Q: What does r²SCAN give for the (110) surface of Ti3MoN2 [C2/m] (11.3 Å film)?
A: The work function is 3.34 eV.

Task: estimate the r²SCAN+SOC result for the (101) Nb4VGa3 surface [I4/mcm] (11.1 Å thin film).
Answer: work function 3.98 eV

Q: What does optB88-vdW give for the (001) Pt2Pd8Sn surface [C2/m] (5.9 Å thin film)?
A: The work function is 5.07 eV.

Task: estimate the r²SCAN+rVV10 result for the (001) Ba4InO surface [I41/a] (13.5 Å thin film).
Answer: work function 2.11 eV

Task: estimate the r²SCAN result for the (0001) surface of Pt4B [R-3m] (5.3 Å film).
Answer: work function 5.43 eV

Q: What does r²SCAN give for a (100) film of La2SnSe5 (about 12 Å thick (on the ordered crystal's own axes), with S for the outermost Se) (remark: doubtful)?
A: The work function is 5.32 eV.

Task: estimate the EV93 result for the (110) Y2ZnIn surface [P4/mmm] (7.6 Å thin film).
Answer: work function 3.26 eV

Q: What does r²SCAN+rVV10 give for the (10-10) Sr2Mg6Sn3 surface [P-62m] (22.4 Å thin film)?
A: The work function is 3.43 eV.